At the r²SCAN level, a free-standing 2D crystal of ScSbSe2Te shows a calculated band gap of 1.41 eV. At the rev-vdW-DF2 level, ordered MoSe0.25Te1.75 (space group Pm) (remark: doubtful) shows a mean electron mass of 0.53 m_e. At the GGA-PBEsol level, indium gallium aluminum oxide (In2GaAlO6) (space group P-6m2) shows a calculated band gap of 2.04 eV. Measurements on unstrained ZnO (wurtzite, P63mc) find a density of 5.7 g/cm³ (300 K). At the rVV10 level, zinc oxide (ZnO) (space group P4/mmm) ((001) in-plane biaxial strain of +1.2%) shows a lattice constant a of 2.894 Å, a lattice constant c of 3.521 Å, a density of 4.580 g/cm³, a mean distance to the nearest neighbour of 2.047 Å, a shortest distance from Zn to its first shell of neighbours of 2.047 Å and a longest distance from Zn to its first shell of neighbours of 2.047 Å. At the HSEsol level, Ti3N2O3 (space group Cm) ((010) in-plane biaxial strain of +1%) shows a calculated smallest direct gap of 2.830 eV. At the GGA-PBEsol level, CsRbI2 (space group P-3m1) (on the lattice of CsRbBr2) shows a lowest optical phonon at the zone centre (negative if imaginary) of 66.99 cm⁻¹ and a mean electronic relative permittivity of 3.263. At the PBE+U level, sodium silver chromium oxide (NaAg3Cr2O6) (space group Pc) shows a lattice constant a of 5.394 Å, a lattice constant b of 6.489 Å, a lattice constant c of 10.41 Å and a β of the conventional cell of 117.1 °. At the CHGNet 0.3.0 (machine-learned potential) level, ordered Si0.5Ge2.5N4 (space group Pm) ((001) in-plane biaxial strain of -2.4%) shows a volume of 12.2 Å³/atom.